A slab model of the (111) surface of Mn₃Sb (manganese antimonide) (thickness ≈ 9 Å, Ni substituted for the outermost Mn) was studied in HSE06 hybrid DFT, where its calculated band gap equals 0.00 eV.
Within DFT (PBEsol), tetragonal CeNi₂Ge₂ (cerium nickel germanide) in I4/mmm is found to have a lattice constant a of 4.082 Å and a lattice constant c of 9.624 Å. Measurements on CeNi2Ge2 (I4/mmm) find a = 4.15, c = 9.854 Å (ThCr2Si2 type).
Within PBEsol+DMFT, Mg2CoIrSn2 in P-4m2 is found to have a largest lasting moment of a d shell in the paramagnet of 0.220 μB, a largest instantaneous moment of a d shell of 1.378 μB and a mass enhancement of the quasiparticles of 1.193.
tetragonal Pr-Li-In compound PrLiIn₅ in P4/mmm was studied in optPBE-vdW, where its density of states within about 0.4 eV of the Fermi level equals 0.932 states/eV per atom, its spin polarisation near the Fermi level equals 53.11 % and its largest spin moment on one atom equals 2.077 μB.
a tetragonal W-Ir-Rh compound W₂IrRh(110) slab in P4/mmm (7.7-Å-thick slab) was studied in HSE06 hybrid DFT (remark: doubtful: it includes the strain energy of another functional's geometry), where its surface energy equals 3.66 J/m².
orthorhombic ordered Ga₀.₄Al₀.₆N in Imm2 was studied in r2SCAN meta-GGA, where its lattice constant a equals 3.129 Å, its lattice constant b equals 15.64 Å, its lattice constant c equals 4.416 Å, its density equals 4.463 g/cm³, its mean distance to the nearest neighbour equals 1.899 Å and its mean distance from Ga to its 4 nearest neighbours equals 1.953 Å.
Within r2SCAN meta-GGA, orthorhombic Cu-Pt-Au compound CuPt₇Au in Imm2 is found to have a volume of 15.2 Å³ per atom.
Within DFT (PBEsol), monoclinic ordered Sn₁.₅Si₁.₅N₄ in Pm is found to have a mean electron mass of 0.29 electron masses.